| Compound | Symmetry | Functional | Result |
|---|---|---|---|
| SrCu7O12 | Im-3 | DFT (r2SCAN) | bulk modulus B 193 GPa |
| monoclinic Sc8MgC5 | C2/m | DFT (r2SCAN) | DOS at EF 0.39 per eV per atom |
| triclinic C8H2Ag5N5O9 | P-1 | r2SCAN+rVV10 | E(VB) − E(VB−1) 0.01 eV |
| monoclinic CoVS3 | P2_1/m | r2SCAN+rVV10 | atomic volume 15.4 Å3/atom |